formula & case & method & remark & C_Q(¹⁷O) [MHz] & electric field gradient asymmetry parameter \\
\hline
InGaZnO4 with an amorphous structure & O atom (bonded to 2 In and 1 Ga; 3.45 Å from the defect) at an O vacancy holding one H (charge -1; as H on metal; the missing O was bonded to 2 In and 1 Zn; nearest metals In at 1.9 Å, Zn at 2.2 Å, In at 2.2 Å, Ga at 3.3 Å and Ga at 3.6 Å) & r2SCAN meta-GGA & such values missed their lab check; a learned potential made the glass; it may ionize in a larger cell; metals trap two of the electrons, and in HSE06 such forms are almost never as stable as charge +1; includes a lasting rearrangement of the glass & 5.34 & 0.24 \\
amorphous In-Ga-Zn-O (In:Ga:Zn = 1:3:2) & O atom (bonded to 1 Ga and 2 Zn; to 1 Ga and 3 Zn without the defect; 1.80 Å from the defect) at an O vacancy holding one H (charge +1; as H on metal; the missing O was bonded to 1 In, 1 Ga and 2 Zn; nearest metals Ga at 1.8 Å, Zn at 1.9 Å, In at 2.4 Å, Zn at 2.6 Å and Ga at 3.6 Å) & r2SCAN meta-GGA & such values missed their lab check; a learned potential made the glass & 4.38 & 0.21 \\
amorphous In-Ga-Zn oxide (In:Ga:Zn = 3:1:2) & O atom (bonded to 3 In at 2.03 to 2.09 Å), defect-free, quenched sample 3 & r2SCAN meta-GGA & such values missed their lab check; a learned potential made the glass & 4.47 & 0.50 \\
amorphous In-Ga-Zn-O (In:Ga:Zn = 5:1:6) & O atom (bonded to 1 In and 3 Zn at 1.92 to 2.47 Å), defect-free quenched configuration #3 & r2SCAN meta-GGA & such values missed their lab check; a learned potential made the glass & 3.69 & 0.83 \\